Calculated properties

Q: What does r²SCAN+rVV10 give for a surface Ti atom (bonded to 8 Si, and to Cl of the adsorbate; 0.1 Å above the adsorbate-free surface's top heavy atom) beside intact adsorbed HfCl4 on bare C54-phase TiSi2(001) (surface coverage 0.64 nm⁻²) (remark: the thin slab distorts; the surface is metastable, as it has a lower form; partly dissociated, with a bond stretched by over 18%)?
A: The length of the shortest titanium–silicon bond is 2.59 Å, the distance from Ti to its farthest bonded Si neighbor is 2.90 Å and the Ti–Cl bond length to the adsorbate is 2.59 Å.